DFT results

a single Rh adatom on one layer of pseudomorphic Rh on Cu(111) | RPBE (remark: the same calculation in r2SCAN+rVV10 missed its lab check on metal adatoms; the added element's arrangement is assumed) | adsorption energy from the free atom (negative if bound): -3.587 eV